Calculated properties

Task: estimate the r2SCAN result for the (101) surface of ThCr2Si2-type BaRh2As2 (I4/mmm) (7.7 Å film).
Answer: surface energy 0.79 J m⁻²

Task: estimate the SevenNet-0 (machine-learned potential) result for the (0001) hcp cobalt surface (thickness t = 9.9 Å).
Answer: surface energy 1.78 J m⁻²
As measured, Co (β (HCP), P63/mmc) has a mean surface energy of 2.1 J/m².